formula	case	method	remark	result
clean RuAl(110)	ordered monolayer of the carboxylic acid C19H38O2 (R-COOH → RCOO* + ½ H2, R = octadecyl), 5.32 molecules per nm², 2 per cell	rev-vdW-DF2	not checked against measurements; r2SCAN+rVV10's magnetism here may be an artefact	monolayer formation energy per molecule from the uncoated substrate and the vapor (negative values favorable) -2.83 eV; monolayer formation energy per unit area from the uncoated surface and the gas (negative if favourable) -15.0 eV/nm²; work function of the surface without the monolayer 4.98 eV
clean Al(111)	ordered monolayer of the carboxylic acid C13H23F3O2 (R-COOH → RCOO* + ½ H2, R = 12,12,12-trifluorododecyl), 3.63 molecules per nm², 1 per cell	rev-vdW-DF2	not checked against measurements; a thicker slab binds a little more weakly	monolayer formation energy per molecule from the uncoated substrate and the vapor (negative values favorable) -2.76 eV; monolayer formation energy per unit area from the uncoated surface and the gas (negative if favourable) -10.0 eV/nm²
clean Ni(111)	ordered monolayer of the carboxylic acid C12H24O2 (R-COOH → RCOO* + ½ H2, R = undecyl), 4.81 molecules per nm², 1 per cell	optB88-vdW on rev-vdW-DF2 geometries	not checked against measurements	monolayer formation energy per molecule from the uncoated substrate and the vapor (negative values favorable) -2.23 eV
bare rutile GeO2(110)	ordered monolayer of the carboxylic acid C11H5F17O2 (R-COOH → RCOO* + H*, R = 1H,1H,2H,2H-perfluorodecyl, H* on a surface anion), 2.24 molecules per nm², 2 per cell	r2SCAN+rVV10 on rev-vdW-DF2 geometries	not checked against measurements; sensitive to the slab's thickness	monolayer formation energy per molecule from the uncoated substrate and the vapor (negative values favorable) -3.27 eV
clean AlN(10-10)	ordered monolayer of the thiol C11H24S (R-SH → RS* + H*, R = undecyl, H* on a surface anion), 4.32 molecules per nm², 2 per cell	optB88-vdW on rev-vdW-DF2 geometries	not checked against measurements	monolayer formation energy per molecule from the uncoated substrate and the vapor (negative values favorable) -4.24 eV
clean Rh(111)	ordered monolayer of the phosphonic acid C6H2F5O3P (R-PO(OH)2 → RPO3H* + ½ H2, R = pentafluorophenyl), 3.22 molecules per nm², 2 per cell	rev-vdW-DF2	not checked against measurements	monolayer formation energy per molecule from the uncoated substrate and the vapor (negative values favorable) -1.82 eV; monolayer formation energy per unit area from the uncoated surface and the gas (negative if favourable) -5.9 eV/nm²; work function of the surface without the monolayer 5.45 eV
bare Pt(111)	ordered monolayer of the carboxylic acid C8H8O2 (R-COOH → RCOO* + ½ H2, R = benzyl), 3.75 molecules per nm², 1 per cell	optB88-vdW on rev-vdW-DF2 geometries	not checked against measurements	monolayer formation energy per molecule from the uncoated substrate and the vapor (negative values favorable) -1.07 eV
bare rutile SnO2(110)	ordered monolayer of the alcohol C12H26O (R-OH → RO* + H*, R = dodecyl, H* on a surface anion), 4.66 molecules per nm², 2 per cell	r2SCAN+rVV10 on rev-vdW-DF2 geometries	not checked against measurements; sensitive to the slab's thickness; protons moved, so the layer isn't quite the equation's product	monolayer formation energy per molecule from the uncoated substrate and the vapor (negative values favorable) -2.47 eV
pristine m-ZrO2(001)	ordered monolayer of the thiol C18H38S (R-SH → RS* + H*, R = octadecyl, H* on a surface anion), 3.73 molecules per nm², 1 per cell	optB88-vdW on rev-vdW-DF2 geometries	not checked against measurements; the surface may rebuild to a lower form	monolayer formation energy per molecule from the uncoated substrate and the vapor (negative values favorable) -3.56 eV
clean Cu(110)	ordered monolayer of the carboxylic acid C19H38O2 (R-COOH → RCOO* + ½ H2, R = octadecyl), 4.46 molecules per nm², 2 per cell	optB88-vdW on rev-vdW-DF2 geometries	not checked against measurements; a thicker slab binds a little more weakly	monolayer formation energy per molecule from the uncoated substrate and the vapor (negative values favorable) -3.36 eV